Crystal & Symmetry & Method & Remark & Magnetic moment [μB/atom] \\
\hline
Ta$_2$WB$_2$ & P4/mbm & DFT-PBE & - & 0.0 \\
Na$_2$(OH)I & C2/c & DFT-PBE & - & 0.0 \\
Ti$_4$KC$_2$O$_3$ & No. 194 & DFT-r2SCAN & - & 0.0 \\
TlNiCl$_3$ & Pm$\bar{3}$m & r2SCAN+U & - & 0.0 \\
C$_2$N$_4$S$_2$ & C2/m & r2SCAN+D3 & - & 0.0 \\
(CNCl)$_3$(CCl$_4$) & Pm & r2SCAN+D4 & - & 0.0 \\
Ti$_{12}$O$_7$ & R$\bar{3}$ & DFT-r2SCAN & - & 0.0 \\
Rb4BiBr3 & I41/acd & r2SCAN+rVV10 & - & 0.0 \\
Zr$_4$Ta$_2$C$_5$ & C2/m & DFT-r2SCAN & - & 0.0 \\
Li$_2$Mn$_3$O$_2$F$_4$ & C2 & r2SCAN+U & the magnetic order is undecided & 0.5 \\
LaRhAsO & P4/nmm & DFT-PBE & - & 0.0 \\
BaGaF$_5$ & P2$_1$2$_1$2$_1$ & DFT-r2SCAN & - & 0.0 \\
Ta$_4$Re$_2$GeB & P4/mmm & DFT-r2SCAN & - & 0.0 \\
KMn3AsTe2 & C2/m & DFT-r2SCAN & - & 0.0 \\
Ce2OBr & I-4m2 & r2SCAN+rVV10 & - & 0.0 \\
YBeSi & I4$_1$md & DFT-r2SCAN & - & 0.0 \\